Simulation summary

When HCHO/a-HfO2 with 6.7 surface OH groups per nm² (adsorbed as the whole molecule, 0.84 per square nanometre) is calculated with RPBE-D3//r2SCAN+rVV10 (remark: not checked against measurements; one small patch, and a learned potential made the glass; at best metastable, as a reacted form is lower in r2SCAN+rVV10; a bond of the surface opens), the adsorbate binding energy E_b (more negative = stronger binding) is -0.59 eV.
When N2H4 on Br-precovered Mo(110) (3.6 Br/nm²) (1.12 nm² of surface per periodic cell) is calculated with rev-vdW-DF2 (remark: this method missed its lab check on clean surfaces), the adsorption energy ΔE_ads (exothermic negative) is -1.74 eV and the shift in adsorption energy vs. the clean surface (positive if weaker) is -0.01 eV.
When HCl adsorbed on a free monolayer of WS2 (coverage 0.72 per nm², intact) is calculated with ωB97M-V//r2SCAN+rVV10 (remark: not checked against measurements), the adsorbate binding energy E_b (more negative = stronger binding) is -0.16 eV.
We ran RPBE//rev-vdW-DF2 on SiBr3N(CH3)2 on Si-terminated tetragonal MoSi2(112) (remark: the same calculation in rev-vdW-DF2 missed its lab check) and found that its adsorption energy ΔE_ads (exothermic negative) is 0.41 eV and its formation energy referenced to gas-phase CH4, NH3, SiH4, HBr and H2 is 0.33 eV.
When tricarbonyl(2,3-dimethylbutadiene)ruthenium adsorbed on amorphous Si2N2O with 1.7 NH2, 3.4 OH and 3.4 NH per nm² (coverage 0.85 per nm², intact) is calculated with rev-vdW-DF2//r2SCAN+rVV10 (remark: not checked against measurements; one small patch, and a learned potential made the glass; the surface is metastable, as it has a lower form), the adsorbate binding energy E_b (more negative = stronger binding) is -0.69 eV.
When SiH2(NMe2)2 adsorbed on Si0.5Ge0.5(100)-(2×1), with one H on each dimer atom (adsorbed as the whole molecule, 0.82 per square nanometre) is calculated with RPBE-D3//r2SCAN+rVV10 (remark: not checked against measurements; one random arrangement of the alloy), the adsorbate binding energy E_b (more negative = stronger binding) is -0.47 eV.
When H2S on hydroxyl-covered wurtzite ZnO(0001), bridging OH density 5.6 nm⁻² (adsorbed as the whole molecule, 0.92 per square nanometre) is calculated with RPA+rSE@PBEsol//r2SCAN+rVV10 (remark: not checked against measurements; probably bound too strongly, as single excitations are large; the slab has an unscreened polarization field; at best metastable, as a reacted form is lower in r2SCAN+rVV10; a bond of the surface opens), the adsorbate binding energy E_b (more negative = stronger binding) is -0.41 eV.
When F2 on H-terminated 4H-SiC(0001), all top-layer Si dangling bonds capped by H (adsorbed as the whole molecule, 1.02 per square nanometre) is calculated with rev-vdW-DF2//r2SCAN+rVV10 (remark: not checked against measurements; at best metastable, as a reacted form is lower in r2SCAN+rVV10), the adsorbate binding energy E_b (more negative = stronger binding) is -0.08 eV.